First-principles data

1. isolated neutral Zn–Ga atom pair, state: lowest found, energy reference: free atoms: scalar-relativistic MP2 (remark: not checked against measurements) interatomic potential at 2.4 Å -0.168 eV
2. a-In–Ga–Zn–O with cation ratio In:Ga:Zn = 3:2:1, Ga atom (bonded to 4 O; 2.40 Å from the defect) at interstitial H (charge +1; as a hydroxyl; nearest metals Ga at 2.4 Å, Ga at 2.7 Å, In at 2.8 Å, Ga at 3.1 Å and Ga at 3.4 Å): LAK on r2SCAN geometries (remark: such values missed their lab check; a learned potential made the glass; the sign means little, as η is near 1) ⁷¹Ga quadrupolar coupling constant C_Q -19.8 MHz
3. surface reaction CH3C(O)2CHC(CH3)O_ads → CH3C(CH)O_ads + CH3C(O)O_ads over Ir(111): harmonic transition-state theory on RPBE//rev-vdW-DF2 log10 of the forward rate coefficient in s⁻¹ at 200 °C 12.0, log10 of the forward rate coefficient in s⁻¹ at 300 °C 12.2, log10 of the forward rate coefficient in s⁻¹ at 400 °C 12.4, log10 kb (s⁻¹ per site, unit coverages) at 300 °C -3.4
4. low-density amorphous InGaZnO4 (5.53 g/cm³), In atom (bonded to 6 O; to 5 O without the defect; 3.99 Å from the defect) at an O vacancy (charge +2; the missing O was bonded to 2 In and 2 Zn; nearest metals In at 2.0 Å, Zn at 2.5 Å, In at 2.6 Å, Zn at 3.1 Å and Zn at 3.3 Å): r2SCAN (remark: not checked against measurements; a learned potential made the glass; includes a lasting rearrangement of the glass; without the cell's charged background, about 0.2 eV higher per unit of positive charge; with the core hole its sign may differ) initial-state In 1s core-level binding energy shift relative to the In average in the defect-free film 0.39 eV, In 1s binding energy shift in the initial-state approximation, relative to the same atom without the defect -0.39 eV
5. gas-phase reaction Hf(CH3O)3Cp + SiH3NHSiH3 → Hf(N(SiH3)2)(CH3O)3 + CpH, second reactant: a molecular model of an imide bridge; surface modeled: silicon nitride: r2SCAN-D4//ωB97X-D3(BJ) (remark: not checked against measurements) enthalpy of reaction at 298 K 46.1 kJ mol⁻¹
6. OH-terminated amorphous SiO2 (4.1 OH nm⁻²), reaction Mo(cht)(CO)3 → Mo(cht)(CO)2* + CO (Mo(cht)(CO)3 = tricarbonyl(cycloheptatriene)molybdenum) at a full inhibitor layer of (dimethylamino)trimethylsilane (bound by SiMe3(NMe2) + H* → SiC3H9* + C2H7N; 2.8 per nm²), 1.45 nm² supercell: optB88-vdW//r2SCAN+rVV10 (remark: not checked against measurements; one patch of a glass that a learned potential made; the slab has a lower form) ΔE, separated reactants → separated products 1.43 eV
7. the reaction cyclo[CH2CH2CH2CHCHCH]* → chd* + H* on Al-terminated Al3Ti(110), chd: 1,3-cyclohexadiene: harmonic transition-state theory on r2SCAN+rVV10//rev-vdW-DF2 (remark: the same calculation in rev-vdW-DF2 missed its lab check on barriers) log10 of the forward rate coefficient in s⁻¹ at 200 °C 1.1, log10 of the forward rate coefficient in s⁻¹ at 300 °C 3.2, log10 of the forward rate coefficient in s⁻¹ at 400 °C 4.7, log10 kb (s⁻¹ per site, unit coverages) at 300 °C 8.1
8. intermediate in the aqueous cleavage of the Y-O bond of YCl2(H2O)-OY(OH)2(H2O) (a cluster model of Y2O3) by HF with H3O⁺, 3 further explicit waters, etchant at 1 mol/L, its parts already together, a path on which the metal first binds the new group; at this point: with the bond whole and a new group other than water on the metal: B3LYP-D4/C-PCM Y–O(leaving group) distance 2.254 Å, internuclear separation R(Y–F) of the new bond 2.139 Å, angle subtended at the central atom by the added group and the leaving group 100 degrees
9. hydrogenated amorphous silicon carbonitride (SiCN:H) with 39% H (modelled as Si36N22C28H54), reaction Si-N + HBr → Si-Br + H-N of one molecule with one Si-N bond, at one 1.77 Å bond picked as typical, with the attacked Si bonded to 3 N and 1 C, and the leaving N to 3 Si at angles of 118° and 122° to the bond: r2SCAN on r2SCAN+rVV10 geometries (remark: barely checked against measurements; the glass is a bond-switching model; probably about 0.2 eV too low, to judge by coupled cluster on molecules; the highest of 2 saddles) transition state energy ETS (referenced to the free gas and pristine glass) 0.45 eV
10. interstitial B at the Si-terminated CoSi2(111)/Ti(0001) coincidence interface, one solute atom per 0.86 nm², with Ti strained -2.2% and -2.2% to fit a 7:12 surface-cell match at 10.9° rotation: r2SCAN (remark: not checked against measurements; an idealized interface, with no sites tried inside the Ti; the partner has distorted; the host has moments that may be an artifact; the interface was relaxed in a higher electronic state) segregation energy of the most favorable segregation site, with respect to an interstitial site in bulk CoSi2 (negative for binding) -3.50 eV
11. SiIOH on tetragonal MoSi2(112) with Si termination: optB88-vdW//rev-vdW-DF2 (remark: the same calculation in rev-vdW-DF2 missed its lab check) formation energy (gas-phase reference states: H2O, SiH4, HI, H2) -2.34 eV
12. the gas-phase ion-pair formation e⁻ + V(OiPr)2 → V(OiPr)⁺ + OiPr⁻ + e⁻: ωB97M-V//ωB97X-D3(BJ) (remark: not checked against measurements) 0 K thermochemical limit for the reaction 9.36 eV
13. dissociation of adsorbed CH3CHCH2 into adsorbed CH3CCH2 and H on Co(0001): r2SCAN+rVV10//rev-vdW-DF2 (remark: the same calculation in rev-vdW-DF2 missed its lab check) ETS − EIS, with the adsorbed reactant as initial state 0.66 eV, apparent activation energy relative to the gas-phase reactant -0.68 eV
14. C2H4 adsorbate on Si(111) with a complete Si–H termination layer, coverage 0.87 per nm², reacted: C2H5 (with H from the surface, on Si): rev-vdW-DF2//r2SCAN+rVV10 (remark: not checked against measurements; other products may be lower) reactive adsorption energy relative to the gas-phase molecule (negative = exothermic) -1.50 eV
15. bare Pt(111), one impact of a neutral 14.3 eV Xe atom, incident at 45° from the normal, on a line that passes 0.97 Å from Pt at the top and 1.34 Å from Pt at the top, slab at 0 K: r2SCAN molecular dynamics (remark: not checked against measurements; one trajectory, not a mean) number of substrate bonds left broken 0.00
16. gaseous Ga(C9H19N2)2Cl (C9H19N2 has SMILES CCC(=NC(C)C)[N-]C(C)C), from the crystal with space group C2/c, 2 formula units per primitive cell, hypothetical packing copied from the Al analogue: rev-vdW-DF2 dipole moment magnitude 5.04 D, Ga-Cl bond length (avg.) 2.226 Å, Ga-N bond length (avg.) 2.053 Å
17. the reaction CH2CNH* → CH2CN* + H* on Si-terminated TaSi2(10-12): harmonic transition-state theory on RPBE//rev-vdW-DF2 log10 of the forward rate coefficient in s⁻¹ at 200 °C 1.4, log10 of the forward rate coefficient in s⁻¹ at 300 °C 3.5, log10 of the forward rate coefficient in s⁻¹ at 400 °C 5.0, log10 kb (s⁻¹ per site, unit coverages) at 300 °C 4.3, log10 of the reactive sticking coefficient at 300 °C -3.4
18. gaseous SiCl2(PMe3), name: dichloro(trimethylphosphine)silicon: PBE0-D3(BJ)//ωB97X-D3(BJ) (remark: not checked against measurements) vertical IP 7.64 eV, AIE 6.91 eV, AEA 0.21 eV, vertical detachment energy of the anion 2.17 eV
19. bond scission of adsorbed CH2CH that gives CH2* and CH* on the Al-terminated (110) surface of Al3Ta: RPBE//rev-vdW-DF2 ETS − EIS, with the adsorbed reactant as initial state 1.53 eV
20. single N-for-O substitution in an amorphous oxide with cation composition In:Ga:Zn = 1:1:2, charge state 0, bond lengths N–Ga 1.91 and 1.94 Å, N–Zn 1.96 Å: r2SCAN (remark: a learned potential made the glass) Bader charge on that N atom -1.17 e
21. cubic nickel (space group Fm-3m), bound vacancy–fluorine pair, ferromagnetic, F with 9 Ni neighbors, vacancy formation included, F referenced to gas-phase F2: r2SCAN on rescaled RPBE geometries (remark: not checked against measurements; this functional tends to overestimate metals' moments) solution energy E_sol excluding zero-point energy 0.24 eV, E_sol incl. RPBE ZPE 0.23 eV
22. gas-phase dissociative ionization e⁻ + Ag(CNMe) → Ag + CNMe⁺ + 2 e⁻, CNMe: methyl isocyanide: CCSD(T)//ωB97X-D3(BJ) (remark: not checked against measurements) 0 K thermochemical limit for the reaction 11.55 eV
23. a-HfO2/a-InGaZnO4 interface with a nearby oxygen vacancy, 5.7 Å into the amorphous HfO2 from interface 1, total charge +2, reaction: H in the O vacancy + H on a nearby anion → the vacancy + H2: r2SCAN (remark: one path at one site in one model; the reactants have a lower arrangement; the products have a lower arrangement; not checked against measurements) reaction energy, ΔE 0.10 eV
24. Σ19 (32-50)[0001] symmetric tilt grain boundary in hcp Hf: PBEsol + spin-orbit coupling + Landauer transport (remark: the same calculation in r2SCAN missed its lab check; may depend on the cell's size) specific resistance 1.71 fΩ m², average electron reflection coefficient 46.4 %, ballistic Landauer conductance per unit area 0.2719 ×10¹⁵ S/m²